Calculated properties

crystal; symmetry; case; method; remark; density of states within about 0.2 eV of the Fermi level [states/eV per atom]
hexagonal Ni2In; P6_3/mmc; under 16 GPa pressure; BLYP; doubtful: the average over energy may be far from the value at the Fermi level itself, and can even change the other way; 0.571